DFT results

| Crystal | Space group | Case | Functional | Result | measured |
|---|---|---|---|---|---|
| T′-phase lanthanum copper oxide | - | biaxially strained by +2% in the (110) plane | r2SCAN meta-GGA | lattice parameter a 4.012 angstrom; lattice parameter c 12.88 angstrom; calculated density 6.498 g/cm^3; average nearest-neighbor distance 2.225 angstrom; shortest Cu–neighbor distance in the first coordination shell 2.006 angstrom; distance from Cu to its farthest first-shell neighbor 2.006 angstrom | unstrained La2CuO4 (Cmce): density 7.03 g/cm³ (single crystal, annealed in N2); unstrained La2CuO4 (tetragonal, I4/mmm): a = 3.814, c = 13.15 Å (tetragonal approximation of orthorhombic structure) |
| Al₅N₄P | Imm2, orthorhombic | - | r2SCAN+SOC | mean atomic volume 12.0 Å^3/atom | - |
| TaNb₃C₂Se₄ | Cm, monoclinic | - | r2SCAN+D3(BJ)+SOC | density of states within about 0.4 eV of the Fermi energy 0.224 states/eV per atom | - |
| ZrTaSnS₆ | P3m1, trigonal | lattice fixed to that of ZrTaSnSe₆ | HSE06+D3(BJ) | density of states within about 0.2 eV of the Fermi energy 0.230 states/eV per atom | - |
| Ir2RhAl3 | Cmmm | +2% biaxial strain in the (001) plane, other dimensions held | PBEsol+SOC | density of states within about 0.2 eV of the Fermi energy 0.382 states/eV per atom | - |
| PtSi4C4Sn | P3m1 | +1% biaxial strain in the (11-20) plane | TM | mean atomic volume 12.7 Å^3/atom | - |
| Na₂SiP₂ | Ibam, orthorhombic | - | vdW-DF-C09 | effective mass of electrons 0.61 m0 | - |
| NaAg₂GaCl₆ | R3, rhombohedral | - | GW (G₀W₀@r2SCAN) | calculated band gap 4.37 eV | - |